Simulation summary

## Cd2ZnSe3(010) [Imm2], 18.9 Å thin film
PET-OMAD-S (machine-learned potential) results
E_surf: 0.35 J m-2

## ZrMo2VS8 [Pmm2], Te substituting for S (next to 2 Mo and 1 V), 1 in 16
r2SCAN+D3(BJ) results
average DOS within approximately ±0.4 eV of the Fermi level: 0.509 states/eV per atom

## Zr5S2 [P-1], neutral Zr antisite on the S site, 28-atom supercell, S-rich conditions
PET-MAD-S 1.6 (machine-learned potential) results
formation enthalpy: 6.97 eV

## silicon diselenide (SiSe2) [P21/c], Se-site Te (site 3 of 4), 1 of 32 replaced
MACE-MPA-0+D3(BJ) (machine-learned potential) results
energy of substitution: 0.71 eV

## La5YSb6 [C2/m], (010) surface, 20.4 Å film
HISS results
vacuum work function: 3.70 eV

## TaMoO4 [Cmmm]
BEEF-vdW results
remark: doubtful: it includes the strain energy of another functional's geometry
heat of formation: -2.20 eV per atom

## Hf3TiN [Amm2]
r²SCAN results
heat of formation: -0.79 eV per atom

## Sc4As3S [Cmmm], neutral S-site vacancy, supercell of 32 atoms
optB88-vdW results
average DOS within approximately ±0.4 eV of the Fermi level: 0.311 states/eV per atom

## Ca2In2S5 [P-3m1], sheet, 1 layer
rSCAN results
harmonic mean of the directional hole effective masses: 0.530 mₑ

## GaAl6P2As5 [R3m], neutral As vacancy (site 3 of 5), 42-atom cell, from the pure elements
DFT-LDA results
remark: doubtful: it includes the strain energy of another functional's geometry
formation enthalpy: 4.04 eV

## Co3Pt5(110) [P4/mmm], 5.7 Å thin film
MEAM (force field) results
E_surf: 2.33 J m-2

## La6CO5 [C2/m]
GGA-PBEsol results
Debye temperature (elastic): 383.2 K